Ru3As10P2 [P-1] by r²SCAN+D3(BJ)-ATM => energy of formation -0.29 eV per atom
HfNbV2C4 [Cmmm] by r2SCAN => energy of formation -0.63 eV per atom
PtAgCu [P3m1] by PBEsol => energy of formation -0.04 eV per atom
NiCuP2 [P-3m1] by RPA@r²SCAN => energy of formation -0.14 eV per atom
Nb2Pd3Pt3 [C222] by RPA@r²SCAN => energy of formation -0.62 eV per atom
PtRhAl2 [I-4m2] by RPA@r²SCAN => energy of formation -0.86 eV per atom
TiNb3Pd8 [Immm] by r2SCAN => energy of formation -0.47 eV per atom
NbIr2 [I4/mmm] by r2SCAN => energy of formation -0.22 eV per atom
AlGa4P4Sb [R3m] by r2SCAN => energy of formation -0.45 eV per atom
K2InLiTeSe [I212121] by r²SCAN+D4 (remark: doubtful: it includes the strain energy of another functional's geometry) => energy of formation -0.91 eV per atom
Li2CdSiSe2Te2 [C2] by HSE06 => energy of formation -0.78 eV per atom
InGaBAs3 [Cm] by AM05 (remark: doubtful: it includes the strain energy of another functional's geometry) => energy of formation -0.04 eV per atom
TiTa3Si2 [Fmm2] by PET-OMat-S (machine-learned potential) => energy of formation -0.61 eV per atom
ScSe [F-43m] by MS-PBEl => energy of formation -1.28 eV per atom
Y2Cu3Zn [R-3m] by r²SCAN+SOC => energy of formation -0.22 eV per atom
Ag4InBi3Sb4 [Pm] by SG4 => energy of formation 0.05 eV per atom